Computed values

Crystal & System & Theory & Remark & ν̃_harm [cm⁻¹] & Harmonic band position after H → D exchange [cm⁻¹] \\
\hline
α-cristobalite SiO2(101) with 4.9 single silanols per nm² & band of the O-H stretch of hydrogen-bonded OH bonded to Si (the higher in wavenumber of 2 such; one mode per cell) at the reacting site before the step O-Mo(NMe2)3* → O-MoH(NMe2)2* + MeN=CH2 (earlier: Mo(NMe2)4 binds at O-H and loses NMe2 as HNMe2), 1.6 nm² cell & r2SCAN+rVV10 & such values missed their lab check in r2SCAN+rVV10 & 3544 & 2582 \\